Computed values

When HfSnSe4 in Cmmm is calculated with GGA-PBEsol, the volume is 26 Å³/atom.
We ran GGA-PBE on infinite-layer CaCuO2 ((100) plane strained biaxially by -3%) and found that its density of states within about 0.2 eV of the Fermi level is 0.193 states/eV per atom, its mean Fermi velocity is 6.189 10⁵ m/s, its energy relative to the unstrained cell is 15.87 meV/atom and its mean in-plane stress, positive in tension is -7.425 GPa.
When MgZn3SnO6 in R3m (uniaxial strain ∥ [1-100]: +0.5%) is calculated with GGA-PBE, the volume is 12 Å³/atom.
We ran PET-OMat-S (machine-learned potential) on V2Co3Cu3 in C2/m (uniaxial strain ∥ [001]: -3%) and found that its energy relative to the unstrained cell is 3.857 meV/atom and its uniaxial stress, positive in tension is -3.361 GPa.
When LuSmIn2 in Fm-3m is calculated with LDA (VWN) (remark: not the ground state), the net magnetic moment is 1.5 μB/atom.
We ran GGA-PBE on CdSnTe3 in R3m (uniaxial strain ∥ [1-100]: +1.5%) and found that its lattice constant a is 4.437 Å, its lattice constant c is 27.57 Å, its density is 6.576 g/cm³, its mean distance to the nearest neighbour is 3.005 Å, its shortest distance from Cd to its first shell of neighbours is 2.921 Å and its longest distance from Cd to its first shell of neighbours is 3.181 Å.
We ran GGA-PBEsol on CaF2 in Fm-3m (+2.4% biaxial strain in the (001) plane, other dimensions held) and found that its mean distance to the nearest neighbour is 2.384 Å, its shortest distance from Ca to its first shell of neighbours is 2.384 Å and its longest distance from Ca to its first shell of neighbours is 2.384 Å.
When CuCd4As3 in P-6m2 (at 1 gigapascals) is calculated with GGA-PBEsol, the lattice constant a is 4.702 Å, the lattice constant c is 8.687 Å, the density is 7.369 g/cm³, the mean distance to the nearest neighbour is 2.720 Å, the shortest distance from As to its first shell of neighbours is 2.576 Å and the longest distance from As to its first shell of neighbours is 3.056 Å.
When Ba3SnHf2O9 in P4/mmm is calculated with GGA-PBEsol, the mean electron effective mass is 0.44 m_e.
When Ga4SbAs3 in P-43m is calculated with PBE+D3(BJ) (remark: doubtful), the shear modulus (Hill average) is 36.10 GPa, the Young's modulus (Hill average) is 90.41 GPa, the elastic constant C11 is 94.35 GPa, the elastic constant C12 is 44.01 GPa, the elastic constant C44 is 45.98 GPa and the Poisson's ratio (Hill average) is 0.252.
We ran GGA-PBE on delta′-NbN in P63/mmc (uniaxial strain ∥ [0001]: +1%) and found that its lowest optical phonon at the zone centre (negative if imaginary) is 167.0 cm⁻¹.
When Li2MnMo3O8 in P63mc is calculated with GGA-PBE, the net magnetic moment is 0.4 μB/atom.
We ran GGA-PBEsol on Ga5P2As3 in R3m (-3% biaxial strain in the (0001) plane) and found that its hole mass (harmonic mean over directions) is 0.156 m_e, its energy relative to the unstrained cell is 23.23 meV/atom and its mean in-plane stress, positive in tension is -5.865 GPa.
We ran PW91 on an ultrathin sheet of VS2 (in-plane strain: +1.2%, biaxial) and found that its spin polarisation near the Fermi level is 1.72 %, its energy relative to the unstrained cell is 2.513 meV/atom and its mean in-plane stress, positive in tension is 1.186 N/m.
We ran SevenNet-l3i5 (machine-learned potential) on Ti4PtSi3 in Pm and found that its volume is 16 Å³/atom.
When AgTaO3 in R-3c is calculated with GGA-PBEsol (remark: doubtful), the lowest optical phonon at the zone centre (negative if imaginary) is 56.43 cm⁻¹.
We ran GGA-PBE on an ultrathin sheet of MoS2 (-2% uniaxial strain along the shortest lattice vector) and found that its ionization energy is 5.9 eV.
We ran rSCAN on HfZr2Ta2N5 in R-3m (remark: doubtful: it includes the strain energy of another functional's geometry) and found that its formation energy is -1.6 eV/atom.
When Pb6ZnS7 in R-3m is calculated with GGA-PBEsol, the calculated band gap is 0.0 eV.
When GaAl3N4 in P-43m (at 8 gigapascals) is calculated with CHGNet 0.3.0 (machine-learned potential), the volume is 10 Å³/atom.
We ran PBE+D3(BJ) on 1T-SnSe2 (uniaxial strain ∥ [0001]: -1.5%) and found that its energy relative to the unstrained cell is 0.539 meV/atom and its uniaxial stress, positive in tension is -0.418 GPa.
When MgLiP in P-62m is calculated with r²SCAN, the hole mass (harmonic mean over directions) is 0.375 m_e.
When Mn2PtNi5 in Cmmm is calculated with GGA-PBEsol, the formation energy is -0.1 eV/atom.
We ran LDA on NiPdSi2 in P21/m and found that its formation energy is -0.6 eV/atom.